According to r2SCAN, Ru-99 Mossbauer data on Ga₃Ru₄Fe (space group P4/mmm, no. 123) has an average isomer shift relative to Ru metal of -0.47 mm/s.
At the r2SCAN level, Ru-99 Mossbauer data on RuCoCsF₆ (space group P1̄, no. 2) shows an average isomer shift relative to Ru metal of -0.78 mm/s.
According to r2SCAN, Ru-99 Mossbauer data on RuY₂ (space group P6̄2m, no. 189) has an average isomer shift relative to Ru metal of 0.17 mm/s.
At the r2SCAN level, Ru-99 Mossbauer data on RuPdF₅ (space group P1̄, no. 2) shows an average isomer shift relative to Ru metal of -0.62 mm/s.
At the r2SCAN level, Ru-99 Mossbauer data on Ga₄Ru₅Hf (space group P4/mmm, no. 123) shows an average isomer shift relative to Ru metal of -0.50 mm/s.
According to r2SCAN, Ru-99 Mossbauer data on ordered Ta₀.₈Nb₀.₂Ru (space group P4/mmm, no. 123) has an average isomer shift relative to Ru metal of 0.01 mm/s.
According to r2SCAN, the 99Ru Mössbauer spectrum of CrFeRu2 (space group Amm2) has an average isomer shift relative to Ru metal of -0.01 mm/s.
At the r2SCAN level, Ru-99 Mossbauer data on ZnRu₅Y₆ (space group Cmmm, no. 65) shows an average isomer shift relative to Ru metal of -0.15 mm/s.
According to r2SCAN, the 99Ru Mössbauer spectrum of Nb5CrRu4 (space group P4/mmm) has an average isomer shift relative to Ru metal of 0.03 mm/s.
At the r2SCAN level, Ru-99 Mossbauer data on Pt₇Ru₅ (space group Cm, no. 8) shows an average isomer shift relative to Ru metal of -0.19 mm/s.
At the r2SCAN level, the 99Ru Mössbauer spectrum of Hf4Ru3Ir (space group I4/mmm) shows an average isomer shift relative to Ru metal of -0.13 mm/s.
At the r2SCAN level, Ru-99 Mossbauer data on Zn₃Ru₄ (space group I4/mmm, no. 139) shows an average isomer shift relative to Ru metal of -0.13 mm/s.
At the r2SCAN level, Ru-99 Mossbauer data on Ru₅CrTa₆ (space group Cmmm, no. 65) shows an average isomer shift relative to Ru metal of 0.00 mm/s.
At the r2SCAN level, Ru-99 Mossbauer data on Ru₂NbSc (space group Pmma, no. 51) shows an average isomer shift relative to Ru metal of -0.03 mm/s.
According to r2SCAN, Ru-99 Mossbauer data on PtRu₃ (space group P6̄m2, no. 187) has an average isomer shift relative to Ru metal of -0.03 mm/s.
At the r2SCAN level, Ru-99 Mossbauer data on SnRu₃Sc₂ (space group P3̄m1, no. 164) shows an average isomer shift relative to Ru metal of -0.43 mm/s.
At the r2SCAN level, Ru-99 Mossbauer data on Ru₂CuO₆ (space group C2, no. 5) shows an average isomer shift relative to Ru metal of -0.05 mm/s.
At the r2SCAN level, Ru-99 Mossbauer data on Ru₅FeNb₂B₂ (space group P4/mbm, no. 127) shows an average isomer shift relative to Ru metal of -0.12 mm/s.
At the r2SCAN level, the 99Ru Mössbauer spectrum of Ba4SmRu3O12 (space group Cm) shows an average isomer shift relative to Ru metal of -0.11 mm/s.
At the r2SCAN level, the 99Ru Mössbauer spectrum of ScHf2Ru3 (space group P-3m1) shows an average isomer shift relative to Ru metal of -0.10 mm/s.
According to r2SCAN, Ru-99 Mossbauer data on GaRu₆Hf₅ (space group Immm, no. 71) has an average isomer shift relative to Ru metal of -0.21 mm/s.
At the r2SCAN level, the 99Ru Mössbauer spectrum of Ti2FeRu4RhB2 (space group P2/m) shows an average isomer shift relative to Ru metal of -0.11 mm/s.
At the r2SCAN level, Ru-99 Mossbauer data on Al₄CuRu₃ (space group Pmmm, no. 47) shows an average isomer shift relative to Ru metal of -0.44 mm/s.
At the r2SCAN level, Ru-99 Mossbauer data on Ru₃Ta₂Mg (space group P4/mmm, no. 123) shows an average isomer shift relative to Ru metal of -0.13 mm/s.